Q: What does r²SCAN give for the 13 O atoms (those within 4 Å of the defect) at an O vacancy holding one H (charge +1; as H on metal; the missing O was bonded to 3 In; nearest metals In at 1.9 Å, In at 2.1 Å, In at 2.1 Å, Zn at 3.2 Å and Zn at 3.4 Å) in InGaZnO4 in a low-density amorphous state at 4.75 g/cm³ (remark: not checked against measurements; a learned potential made the glass; without the cell's charged background, about 0.2 eV higher per unit of positive charge)?
A: The mean initial-state O 1s binding-energy shift (relative to the same atoms without the defect) is 0.18 eV.